r²SCAN-D4//ωB97X-D3(BJ) gives gaseous MnI(CO)5⁺ (doublet, cation of: pentacarbonyliodomanganese) an electronic energy of the sextet relative to the doublet of 1.94 eV.
r²SCAN-D4//ωB97X-D3(BJ) gives gaseous FeI2(CO)3⁺ (doublet, rearranged, cation of: tricarbonyldiiodoiron) (remark: a ground state's spin is unsure; lacks the spin-orbit correction) an electronic energy of the sextet relative to the doublet of 0.69 eV.
PBE0-D3(BJ)//ωB97X-D3(BJ) predicts that gaseous Mo(MeCp)(CO) (name: carbonyl(methylcyclopentadienyl)molybdenum) (remark: a ground state's spin is unsure) has an electronic energy of the sextet relative to the doublet of 0.09 eV and an electronic energy difference E(quartet) − E(doublet) of 0.29 eV.
r²SCAN-D4//ωB97X-D3(BJ) gives gaseous MnCp2 (name: bis(cyclopentadienyl)manganese) (remark: a ground state's spin is unsure) an electronic energy of the sextet relative to the doublet of 0.24 eV.
r²SCAN-D4//ωB97X-D3(BJ) gives gaseous MoCpBr⁻ (doublet, anion of: bromo(cyclopentadienyl)molybdenum) an electronic energy of the sextet relative to the doublet of -0.01 eV.